Simulation summary

When AlGa2BN4 in Pm, No. 6 is calculated with DFT-PBEsol, the hole conductivity effective mass (directional harmonic mean) is 0.611 m₀.
When TaNa3S4 in I-43m, No. 217 is calculated with LDA (VWN), the hole conductivity effective mass (directional harmonic mean) is 0.830 m₀.
We ran PBE+D3(BJ) on MoW3S2Se6 in P3m1, No. 156 (-0.8% biaxial strain in the (0001) plane) and found that its hole conductivity effective mass (directional harmonic mean) is 1.177 m₀, its energy relative to the unstrained structure is 2.010 meV atom⁻¹ and its average in-plane stress (tensile positive) is -2.029 GPa.
We ran mBJ on SnTiPb2O6 in Pmm2, No. 25 (remark: doubtful) and found that its hole conductivity effective mass (directional harmonic mean) is 0.690 m₀.